Relaxed structures from a DFT study of Be on In's site at the P core of the perfect 60° dislocation in InP (F-43m)

They can include metastable forms and reference structures, such as a clean host or a free molecule. Learned potentials proposed many of the starting structures, and made any amorphous part.

The defect in the dipole's cell (BeIn287P288, charge +1), relaxed in r2SCAN:
576
Lattice="19.6787 -20.5315 -0.9592 23.5939 20.5315 0.4259 0 0 16.707" pbc="T T T"
P 25.753 -0.469 -0.326
P 23.928 -3.845 -0.05
In 19.071 -2.977 -0.065
P 16.735 -3.896 0.023
In 26.341 -2.987 -0.044
P 21.71 -7.254 0.124
P 29.089 -7.184 0.149
In 24.117 -6.407 0.099
P 31.576 -3.563 0.101
P 21.511 -17.529 0.206
In 23.962 -16.652 0.201
P 24.132 -14.085 0.225
In 26.574 -13.25 0.241
P 26.64 -10.665 0.201
In 21.776 -9.816 0.2
In 29.074 -9.796 0.231
In 16.916 -6.443 0.195
In 31.518 -6.219 0.202
In 16.81 -16.691 0.265
P 16.952 -14.138 0.328
In 19.343 -13.244 0.257
P 19.378 -10.686 0.254
P 14.584 -7.404 0.335
In 14.64 -9.924 0.361
In 12.02 -3.485 0.37
In 34.209 -2.888 0.412
P 11.521 -0.951 0.364
P 12.24 -10.72 0.529
P 42.143 -0.466 0.581
In 37.476 0.438 0.614
In 9.794 -6.579 0.682
P 35.002 -0.411 0.694
P 7.401 -7.347 0.764
P 38 2.959 0.766
In 33.445 4.061 0.941
In 35.852 7.296 0.884
In 5.404 -2.968 0.963
P 33.436 6.566 1
P 9.683 -4.102 1.051
P 5.878 -0.423 1.083
In 1.319 0.47 1.105
P 31.088 3.178 1.071
In 31.012 10.675 1.101
In 8.307 0.381 1.219
P 9.16 2.851 1.226
In 28.656 7.35 1.176
P 28.615 9.872 1.205
In 11.731 3.621 1.339
P 11.757 6.256 1.29
P 26.307 6.422 1.308
In 14.18 7.212 1.343
P 14.205 9.826 1.273
P 21.49 9.816 1.349
In 16.645 10.675 1.336
In 23.89 10.695 1.31
P 16.729 13.258 1.334
P 23.96 13.251 1.345
In 26.354 14.154 1.297
In 26.443 3.878 1.365
P 19.114 6.394 1.399
In 21.522 7.256 1.38
In 19.179 14.095 1.37
P 19.412 16.658 1.434
P 26.576 16.701 1.397
In 21.874 17.544 1.434
P 16.853 2.958 1.482
P 24.101 2.96 1.482
In 19.267 3.834 1.495
P 14.954 -0.547 1.639
P 22.152 -0.462 1.749
P 29.315 -0.419 1.728
In 17.309 0.42 1.683
In 24.52 0.428 1.729
In 22.664 -2.989 2.016
In 31.421 0.856 2.031
P 20.279 -3.849 2.053
P 27.676 -3.8 2.082
In 15.564 -3.033 2.097
In 30.12 -2.892 2.128
P 25.373 -7.241 2.201
In 20.491 -6.403 2.209
In 27.796 -6.377 2.221
P 17.937 -17.575 2.346
In 20.353 -16.658 2.303
P 20.522 -14.099 2.343
In 22.936 -13.229 2.316
P 22.99 -10.663 2.292
P 30.275 -10.712 2.335
In 18.19 -9.831 2.349
In 25.411 -9.816 2.284
P 18.112 -7.279 2.291
P 32.732 -7.155 2.315
In 15.809 -13.256 2.431
P 13.366 -4.181 2.359
P 15.814 -10.719 2.463
In 13.409 -6.687 2.464
In 35.207 -6.383 2.46
P 35.399 -3.806 2.508
In 11.038 -9.927 2.639
In 37.921 -2.99 2.569
P 11.014 -7.422 2.715
P 11.385 -0.935 2.699
P 38.569 -0.482 2.697
In 41.023 0.428 2.677
In 34.05 0.682 2.826
In 6.325 -6.349 2.854
P 6.654 -3.83 2.943
Be 8.73 -3.235 2.901
In 36.948 3.921 2.87
P 34.555 3.163 3.008
P 37.009 6.447 2.96
P 9.255 -1.002 3.121
In 32.253 7.367 3.105
P 2.443 -0.424 3.195
In 4.9 0.479 3.241
In 29.912 4.045 3.172
P 32.211 9.876 3.173
P 5.466 3.006 3.254
In 7.969 3.813 3.292
P 8.096 6.392 3.298
P 29.863 6.552 3.25
In 13.005 10.755 3.345
In 27.465 10.756 3.305
P 15.448 6.38 3.448
In 10.554 7.205 3.358
In 25.121 7.294 3.401
P 17.864 9.816 3.43
P 25.086 9.846 3.389
In 20.288 10.672 3.438
P 27.528 13.297 3.362
In 22.79 14.114 3.441
P 13.109 2.899 3.468
P 27.64 3.01 3.459
In 15.567 3.803 3.543
P 22.74 6.404 3.47
In 17.878 7.243 3.478
P 20.371 13.236 3.455
P 23.025 16.671 3.516
In 25.448 17.585 3.49
In 13.566 0.38 3.562
P 20.515 2.973 3.601
In 22.898 3.85 3.558
P 18.543 -0.454 3.81
In 20.921 0.433 3.809
In 28.071 0.5 3.778
P 25.752 -0.47 3.852
P 23.929 -3.846 4.131
In 19.061 -2.975 4.128
In 26.342 -2.987 4.136
P 16.715 -3.878 4.228
In 11.968 -3.272 4.219
P 21.712 -7.254 4.305
P 29.091 -7.183 4.328
In 24.118 -6.408 4.279
P 31.577 -3.562 4.28
P 21.514 -17.529 4.387
In 16.809 -16.69 4.445
In 23.967 -16.649 4.387
P 24.135 -14.084 4.406
In 26.579 -13.253 4.426
In 19.344 -13.243 4.439
P 19.38 -10.685 4.435
P 26.643 -10.667 4.381
In 21.778 -9.816 4.381
In 29.075 -9.794 4.411
In 16.912 -6.426 4.377
In 31.52 -6.218 4.38
P 16.953 -14.137 4.511
In 14.634 -9.893 4.574
P 14.576 -7.367 4.586
In 34.211 -2.888 4.591
P 12.242 -10.714 4.711
P 9.633 -3.972 4.693
In 9.82 -6.492 4.776
P 42.148 -0.465 4.761
In 37.478 0.438 4.795
P 7.428 -7.298 4.918
P 35.004 -0.411 4.874
P 38 2.96 4.947
In 5.47 -2.961 5.001
In 33.445 4.065 5.119
In 35.853 7.301 5.066
In 8.689 0.349 5.248
P 31.087 3.182 5.249
P 33.438 6.57 5.178
P 6.142 -0.45 5.267
In 1.323 0.468 5.288
In 31.025 10.716 5.271
P 9.237 2.883 5.357
In 28.664 7.367 5.351
P 14.212 9.841 5.449
P 28.63 9.892 5.379
In 11.783 3.678 5.537
In 26.447 3.886 5.541
P 11.772 6.295 5.466
P 26.315 6.431 5.485
In 14.196 7.232 5.524
P 21.494 9.819 5.523
In 16.652 10.684 5.513
In 23.895 10.7 5.482
P 16.733 13.265 5.511
P 23.972 13.257 5.516
In 19.183 14.099 5.547
In 26.369 14.163 5.456
P 26.625 16.71 5.535
P 19.116 6.394 5.575
In 21.523 7.258 5.556
P 19.416 16.661 5.613
In 21.878 17.545 5.614
P 14.824 -0.526 5.71
P 16.85 2.968 5.657
P 24.105 2.965 5.659
In 19.267 3.831 5.671
In 17.217 0.418 5.818
P 22.157 -0.459 5.927
P 29.313 -0.418 5.906
In 24.524 0.433 5.907
P 20.277 -3.847 6.235
In 15.417 -3.025 6.248
In 22.662 -2.986 6.195
In 31.418 0.859 6.206
P 27.676 -3.8 6.261
In 30.12 -2.891 6.306
P 25.375 -7.244 6.381
In 20.489 -6.4 6.387
In 27.797 -6.377 6.4
P 17.94 -17.575 6.524
In 20.356 -16.659 6.482
P 20.524 -14.1 6.522
In 22.939 -13.23 6.496
P 22.992 -10.664 6.472
P 30.278 -10.711 6.514
In 18.191 -9.822 6.527
In 25.414 -9.819 6.464
P 18.11 -7.272 6.47
P 32.734 -7.153 6.493
P 13.09 -3.91 6.477
In 15.808 -13.254 6.611
P 15.819 -10.717 6.649
In 13.329 -6.446 6.622
In 35.21 -6.382 6.638
P 35.401 -3.804 6.687
In 37.924 -2.989 6.747
In 11.033 -9.863 6.79
P 10.981 -7.343 6.847
P 38.573 -0.481 6.877
In 41.029 0.427 6.857
In 6.298 -6.429 7.029
In 8.812 -3.174 6.988
In 34.046 0.683 7.001
In 36.946 3.924 7.048
P 6.404 -3.893 7.134
P 37.009 6.451 7.14
P 34.554 3.165 7.186
P 2.509 -0.428 7.343
In 29.914 4.054 7.349
In 32.257 7.388 7.278
P 32.215 9.901 7.344
P 9.562 -0.727 7.42
In 4.993 0.449 7.361
P 5.492 2.989 7.419
P 29.868 6.563 7.426
In 7.998 3.772 7.456
P 8.111 6.364 7.467
In 10.56 7.207 7.545
In 27.451 10.735 7.48
In 13.007 10.757 7.524
P 27.494 13.272 7.538
P 13.141 2.874 7.627
P 27.642 3.015 7.635
P 15.457 6.391 7.627
P 22.735 6.398 7.647
In 25.115 7.285 7.577
P 17.87 9.823 7.606
P 25.074 9.835 7.565
In 20.293 10.676 7.613
P 20.38 13.241 7.629
In 22.801 14.119 7.611
In 25.493 17.587 7.634
In 15.56 3.812 7.718
In 22.893 3.844 7.735
In 17.884 7.25 7.655
P 23.057 16.673 7.68
In 13.585 0.309 7.761
P 20.509 2.97 7.778
P 25.751 -0.467 8.031
P 18.5 -0.447 7.952
In 20.889 0.426 7.968
In 28.071 0.504 7.957
P 23.926 -3.843 8.308
In 19.006 -2.97 8.278
In 26.34 -2.984 8.313
P 16.651 -3.868 8.361
P 21.711 -7.251 8.482
P 29.092 -7.186 8.506
In 16.888 -6.411 8.543
In 24.117 -6.405 8.456
P 31.577 -3.564 8.456
P 21.528 -17.537 8.557
In 16.808 -16.69 8.62
In 23.984 -16.667 8.552
P 24.143 -14.098 8.578
In 26.59 -13.274 8.595
In 19.343 -13.239 8.613
P 19.38 -10.681 8.611
P 26.648 -10.683 8.556
In 21.778 -9.812 8.556
In 29.077 -9.799 8.591
In 31.52 -6.219 8.558
P 11.431 -0.664 8.604
P 16.955 -14.138 8.685
In 14.608 -9.838 8.719
P 14.527 -7.3 8.698
In 12.057 -3.124 8.704
In 34.21 -2.889 8.767
P 12.224 -10.68 8.867
P 42.179 -0.469 8.927
In 9.815 -6.598 8.985
P 34.999 -0.41 9.049
In 37.471 0.441 8.968
P 7.406 -7.325 9.107
P 9.782 -4.106 9.106
P 37.999 2.962 9.123
In 35.849 7.329 9.233
In 5.39 -2.94 9.252
In 33.446 4.073 9.293
P 33.437 6.58 9.35
In 1.369 0.455 9.441
P 31.089 3.186 9.424
P 6.088 -0.455 9.478
In 8.613 0.382 9.512
In 28.658 7.355 9.529
In 31.014 10.69 9.452
P 9.229 2.897 9.562
P 11.776 6.273 9.641
P 14.213 9.839 9.627
P 28.618 9.879 9.557
In 26.358 14.154 9.64
In 11.794 3.636 9.687
In 26.441 3.879 9.718
P 26.308 6.423 9.662
In 14.192 7.228 9.699
In 21.524 7.259 9.733
P 21.492 9.819 9.701
In 16.652 10.683 9.689
In 23.891 10.697 9.66
P 16.737 13.265 9.687
P 23.963 13.252 9.695
In 19.187 14.099 9.721
P 26.573 16.703 9.731
P 16.856 2.971 9.832
P 24.098 2.961 9.836
In 19.265 3.838 9.849
P 19.118 6.4 9.752
P 19.43 16.66 9.784
In 21.898 17.543 9.777
P 14.927 -0.529 9.922
In 17.272 0.425 10.027
P 22.131 -0.458 10.097
P 29.316 -0.416 10.081
In 24.504 0.427 10.08
P 20.247 -3.842 10.388
P 27.677 -3.799 10.435
In 22.637 -2.986 10.361
In 31.42 0.863 10.384
In 15.485 -3.009 10.463
In 30.121 -2.89 10.482
In 20.358 -16.661 10.646
P 22.994 -10.665 10.642
In 25.416 -9.822 10.634
P 18.094 -7.265 10.633
P 25.376 -7.246 10.553
In 20.475 -6.395 10.555
In 27.797 -6.377 10.575
P 17.944 -17.581 10.692
P 20.526 -14.102 10.691
In 22.94 -13.23 10.661
P 30.28 -10.723 10.693
In 18.181 -9.817 10.696
P 32.735 -7.157 10.67
In 15.801 -13.239 10.772
P 15.802 -10.699 10.79
In 13.354 -6.506 10.821
In 35.21 -6.384 10.813
P 13.206 -3.986 10.787
P 35.404 -3.806 10.86
In 37.929 -2.992 10.916
In 11.039 -9.896 10.988
P 38.572 -0.484 11.042
In 41.027 0.422 11.01
P 10.999 -7.385 11.061
In 6.287 -6.445 11.219
In 34.049 0.687 11.178
In 36.944 3.936 11.22
P 6.382 -3.908 11.337
In 8.779 -3.174 11.272
P 37.002 6.465 11.308
P 34.555 3.169 11.359
P 2.488 -0.43 11.539
In 29.912 4.049 11.525
In 32.255 7.377 11.456
P 32.213 9.889 11.524
In 4.967 0.452 11.57
P 5.486 2.989 11.606
P 29.865 6.557 11.603
P 9.537 -0.731 11.684
In 7.992 3.775 11.652
P 8.111 6.364 11.656
In 10.568 7.189 11.719
P 25.068 9.83 11.744
In 27.446 10.726 11.659
In 13.006 10.752 11.701
P 27.483 13.264 11.72
P 13.137 2.855 11.799
P 27.64 3.011 11.812
P 15.452 6.381 11.802
P 22.732 6.396 11.825
In 17.877 7.244 11.831
In 25.112 7.282 11.755
P 17.865 9.817 11.784
In 20.288 10.672 11.79
P 20.373 13.236 11.808
In 22.793 14.114 11.792
In 25.46 17.587 11.837
In 13.562 0.285 11.892
In 15.554 3.799 11.89
In 22.889 3.843 11.914
P 23.035 16.669 11.866
P 20.506 2.969 11.956
In 28.067 0.5 12.129
P 18.515 -0.451 12.164
P 25.747 -0.469 12.2
In 20.898 0.427 12.163
P 23.921 -3.845 12.47
In 19.036 -2.974 12.469
In 26.335 -2.986 12.483
P 21.706 -7.253 12.647
In 24.113 -6.407 12.624
P 16.688 -3.873 12.574
P 31.578 -3.563 12.632
P 21.515 -17.533 12.731
In 23.966 -16.644 12.722
P 26.645 -10.673 12.732
In 21.775 -9.815 12.725
P 29.092 -7.186 12.681
In 16.901 -6.418 12.729
In 31.52 -6.219 12.734
In 16.811 -16.692 12.786
P 16.953 -14.139 12.844
P 24.134 -14.081 12.752
In 26.582 -13.26 12.77
In 19.344 -13.243 12.782
P 19.377 -10.685 12.775
In 29.077 -9.799 12.764
P 11.438 -0.68 12.806
In 14.624 -9.884 12.898
P 14.559 -7.357 12.881
In 12.044 -3.145 12.905
In 34.213 -2.888 12.941
P 12.231 -10.698 13.065
P 42.135 -0.469 13.099
In 37.48 0.44 13.139
In 9.819 -6.604 13.182
P 35.007 -0.411 13.222
P 7.409 -7.334 13.289
P 38 2.962 13.291
P 9.775 -4.113 13.374
In 35.849 7.314 13.418
In 5.382 -2.939 13.456
In 33.445 4.066 13.471
P 33.436 6.572 13.528
In 1.303 0.467 13.602
P 31.088 3.181 13.601
In 31.014 10.682 13.631
P 6.08 -0.453 13.689
In 28.658 7.352 13.707
P 28.617 9.875 13.735
In 8.63 0.367 13.788
P 9.22 2.885 13.77
P 11.775 6.248 13.824
P 26.308 6.422 13.839
P 14.209 9.83 13.805
In 23.885 10.692 13.839
In 26.352 14.149 13.824
In 11.786 3.602 13.86
In 26.443 3.879 13.895
P 19.109 6.387 13.929
In 14.186 7.217 13.873
In 21.516 7.251 13.91
P 21.485 9.812 13.878
In 16.648 10.677 13.867
P 23.956 13.248 13.875
P 16.731 13.26 13.865
In 19.181 14.095 13.9
P 26.566 16.699 13.919
P 16.839 2.951 14.012
P 24.101 2.96 14.012
In 19.253 3.823 14.027
P 19.416 16.657 13.964
In 21.88 17.539 13.963
P 14.854 -0.548 14.151
In 17.227 0.399 14.215
P 22.154 -0.462 14.276
P 29.313 -0.418 14.256
In 24.52 0.429 14.258
In 22.664 -2.989 14.539
P 20.281 -3.85 14.568
P 27.673 -3.8 14.608
In 31.421 0.856 14.553
P 25.371 -7.241 14.727
In 20.49 -6.403 14.733
In 27.794 -6.377 14.749
In 15.491 -3.013 14.661
In 30.118 -2.891 14.656
In 20.353 -16.66 14.825
In 22.935 -13.228 14.842
P 22.987 -10.662 14.818
In 25.409 -9.816 14.809
P 18.113 -7.281 14.809
P 32.732 -7.158 14.846
P 17.937 -17.573 14.87
P 20.52 -14.1 14.868
In 15.812 -13.268 14.947
P 30.276 -10.722 14.867
In 18.192 -9.831 14.871
P 13.229 -4.059 14.94
P 15.821 -10.735 14.965
In 13.363 -6.578 14.982
In 35.207 -6.385 14.99
P 35.399 -3.807 15.038
In 37.921 -2.99 15.096
In 11.034 -9.897 15.178
P 38.57 -0.482 15.224
In 41.024 0.428 15.202
P 10.988 -7.384 15.269
In 6.288 -6.452 15.401
In 34.049 0.68 15.351
In 36.947 3.919 15.396
P 6.379 -3.916 15.528
P 34.555 3.162 15.536
P 37.009 6.446 15.485
In 8.793 -3.24 15.584
In 32.255 7.37 15.634
P 2.402 -0.423 15.696
In 4.835 0.491 15.685
In 29.913 4.045 15.703
P 32.212 9.88 15.703
P 5.46 3.005 15.771
In 7.968 3.795 15.834
P 8.098 6.378 15.83
P 29.864 6.553 15.781
In 27.445 10.725 15.837
In 10.558 7.191 15.886
In 25.112 7.281 15.931
P 25.067 9.829 15.92
In 13.004 10.75 15.876
P 27.482 13.262 15.9
P 9.553 -0.784 16.037
P 13.108 2.832 16.011
P 27.64 3.01 15.989
P 15.442 6.366 15.981
P 22.731 6.396 16.001
In 17.871 7.235 16.008
P 17.861 9.809 15.961
In 20.285 10.667 15.969
P 20.369 13.232 15.986
In 22.788 14.111 15.972
P 23.029 16.667 16.047
In 25.455 17.581 16.023
P 20.509 2.967 16.131
In 15.548 3.785 16.072
In 22.892 3.843 16.088
In 13.657 0.312 16.225
P 18.535 -0.459 16.327
In 20.913 0.427 16.331
In 28.072 0.5 16.308
